Calculated properties

r2SCAN predicts that SrMgPH (space group P$\bar{6}$m2, hexagonal) (remark: doubtful: the cell's symmetry or starting geometry may have kept it from a lower structure) has a directional harmonic mean hole mass ⟨1/m$_h$*⟩⁻¹ of 0.422 m₀.

r2SCAN gives Nb5V5Pd2 (space group Pmmm) (1 + 1 superlattice) an average distance between Nb and its 8 nearest neighbours of 2.721 angstrom.

HSE06 predicts that Li4SiGeTe6 (space group Pmm2) (1 + 1 superlattice) has an average volume per atom of 30 A^3/atom.

WC gives the Nb-Co-Rh compound Nb$_6$CoRh (space group Pm$\bar{3}$, cubic) (superlattice with a 1 + 1 repeat) a mean density of states in a window of roughly ±0.4 eV centred on E$_F$ of 0.988 states/eV per atom.

PBEsol predicts that Na$_4$SiGeO$_6$ (space group Cm, monoclinic) (superlattice with a 1 + 1 repeat) has an electron effective mass m* of 0.45 m₀.

r2SCAN+D3(BJ) predicts that ZrVTe4 (space group P-3m1) (2 + 2 superlattice) has a mean density of states in a window of roughly ±0.4 eV centred on E$_F$ of 0.560 states/eV per atom, a spin polarization near the Fermi level of 54.49 % and a maximum spin magnetic moment on a single atom of 1.725 μB.

PBEsol+D3(BJ) gives K2ZnCdF6 (space group P4/mmm) (2 + 2 superlattice) (remark: doubtful: it includes the strain energy of another functional's geometry) a formation energy per atom of -2.5 eV atom⁻¹.

HSE03 gives the Ti-Sn-Pb compound Ti$_6$SnPb (space group F4$_1$32, cubic) (superlattice with a 2 + 2 repeat) a theoretical band-gap energy of 0.0 eV.